DFT results

Formula; Space group; Case; Functional; Remark; Result
GaPt₄Zn₃; I4/mmm; (100) facet, 8.0 Å slab; DFT (r2SCAN); -; surface energy per unit area 1.66 J/m²
Mg2Ag2In; P4/mbm; (100) surface, 3.8 Å film; mBEEF; doubtful; near-Fermi-level density of states (DOS, window half-width ≈ 0.2 eV) 0.461 states/eV per atom